the (111) double perovskite Ba$_2$MnO$_6$W surface was studied in r²SCAN+U (remark: may be polar), where its E<sub>surf</sub> equals 1.4 J/m2.

Within r²SCAN+rVV10, Sn<sub>4</sub>Ac<sub>2</sub>Sr<sub>3</sub> in #14 is found to have a total magnetic moment per atom of 0.0 Bohr magnetons per atom.

Within DFT (r2SCAN), Hf2MnAl3 in R-3m is found to have a rigidity modulus of 99 GPa and a tensile modulus of 233 GPa.

Cu<sub>8</sub>ZrMg<sub>3</sub> in #156 was studied in DFT (r2SCAN), where its calculated band gap E<sub>g</sub> equals 0.0 eV.